Crystal	Space group	Case	Theory	Result
CaZrNi10	P6/mmm	-	PBEsol	magnetic moment 0.25 Bohr magnetons per atom
S2Se2TaW	-	sheet	PBE	work function Φ 5.57 eV